| Crystal | Space group | Theory | Band gap at 300 K in r2SCAN [eV] |
|---|---|---|---|
| Cu₂AlBS₄ | I4̄, tetragonal | r2SCAN meta-GGA | 2.06 |